First-principles data

[r²SCAN] Pb3O4 (P42/mbc) (remark: no self-trapped carrier was found): hole self-trapping energy = 0.00 eV
[r²SCAN] CaHfO3 (R-3, No. 148): hole self-trapping energy = 0.69 eV, depth of the self-trapped hole's level = 2.13 eV, depth of the level of a hole self-trapped on O = 2.13 eV
[r²SCAN] wurtzite-derived ZnSiN2 (remark: no self-trapped carrier was found): hole self-trapping energy = 0.00 eV
[r2SCAN+rVV10] MgCN2 (I-42d, No. 122): hole self-trapping energy = 0.596 eV, depth of the self-trapped hole's level = 1.54 eV
[r²SCAN] MgGa2GeN4 (Pmn2_1, No. 31) (remark: no self-trapped carrier was found): hole self-trapping energy = 0.00 eV
[r²SCAN] CdSiP2 (I-42d, No. 122) (remark: no self-trapped carrier was found): hole self-trapping energy = 0.00 eV
[r2SCAN+rVV10] yellow-phase RbSnI3 (Pnma, No. 62): hole self-trapping energy = 0.196 eV, depth of the self-trapped hole's level = 0.69 eV
[r2SCAN+rVV10] AlSiSe3 (P-31m) (remark: no self-trapped carrier was found): hole self-trapping energy = 0.00 eV
[r²SCAN] AlSiCN (Pmc2_1, No. 26) (remark: no self-trapped carrier was found): hole self-trapping energy = 0.00 eV
[r2SCAN+rVV10] 2H-CuAlO2 (remark: no self-trapped carrier was found): hole self-trapping energy = 0.00 eV
[r²SCAN] MgCd2O3 (P-3m1): hole self-trapping energy = 0.131 eV, depth of the self-trapped hole's level = 0.79 eV
[r²SCAN] KInTe2 (I4/mcm) (remark: no self-trapped carrier was found): hole self-trapping energy = 0.00 eV
[r²SCAN] SrTm2S4 (Pnma, No. 62) (remark: no self-trapped carrier was found): hole self-trapping energy = 0.00 eV
[r2SCAN+rVV10] BiInS3 (P21/m) (remark: no self-trapped carrier was found): hole self-trapping energy = 0.00 eV
[r²SCAN] Mg5CdS6 (C2/m, No. 12) (remark: no self-trapped carrier was found): hole self-trapping energy = 0.00 eV
[r2SCAN+rVV10] MgZn2Te3 (Cc, No. 9) (remark: no self-trapped carrier was found): hole self-trapping energy = 0.00 eV